crystal; symmetry; measured; theory; result
Tl2ZnSnS4; C2/m, No. 12; -; MACE-MPA-0 (machine-learned potential); "shear modulus (Hill average) 13.45 GPa; Young's modulus (Hill average) 34.08 GPa; Poisson's ratio (Hill average) 0.267; longitudinal speed of sound in a polycrystal 2.616 km/s; transverse speed of sound in a polycrystal 1.475 km/s; elastic Debye temperature 168.9 K"
Ge3Sn3N8; P-6; -; MACE-MPA-0 (machine-learned potential); "shear modulus (Hill average) 47.37 GPa; Young's modulus (Hill average) 125.7 GPa; elastic constant C11 182.7 GPa; elastic constant C12 94.95 GPa; elastic constant C13 72.01 GPa; elastic constant C33 247.5 GPa"
WZ indium(III) arsenide; -; InAs (F-43m): shear modulus 28 GPa, Young's modulus 74 GPa; PET-MAD-S 1.6 (machine-learned potential); "shear modulus (Hill average) 26.85 GPa; Young's modulus (Hill average) 69.51 GPa; elastic constant C11 94.28 GPa; elastic constant C12 41.68 GPa; elastic constant C13 30.85 GPa; elastic constant C33 111.7 GPa"
TaTiAl6; C2/m; -; PET-MAD-S 1.6 (machine-learned potential); "shear modulus (Hill average) 96.30 GPa; Young's modulus (Hill average) 224.2 GPa"
Al3In2P3Sb2; Cm; -; PET-OMAD-S (machine-learned potential); "shear modulus (Hill average) 30.12 GPa; Young's modulus (Hill average) 77.64 GPa; Poisson's ratio (Hill average) 0.289; Vickers hardness (empirical estimate) 4.548 GPa; longitudinal speed of sound in a polycrystal 4.916 km/s; transverse speed of sound in a polycrystal 2.678 km/s"
Ge4Te3Se; Pm-3m, No. 221; -; SevenNet-0 (machine-learned potential); "shear modulus (Hill average) 36.31 GPa; Young's modulus (Hill average) 91.02 GPa; elastic constant C11 169.0 GPa; elastic constant C12 7.81 GPa; elastic constant C44 19.87 GPa; Poisson's ratio (Hill average) 0.254"
YPtMg; P-62m, No. 189; -; PET-OMat-S (machine-learned potential); "shear modulus (Hill average) 28.58 GPa; Young's modulus (Hill average) 76.88 GPa; elastic constant C11 114.4 GPa; elastic constant C12 62.99 GPa; elastic constant C13 69.20 GPa; elastic constant C33 111.7 GPa"
Ge3STe2; I4/mmm, No. 139; -; PET-OMAD-S (machine-learned potential); "shear modulus (Hill average) 34.02 GPa; Young's modulus (Hill average) 84.45 GPa; elastic constant C11 94.04 GPa; elastic constant C12 58.01 GPa; elastic constant C13 6.82 GPa; elastic constant C33 158.3 GPa"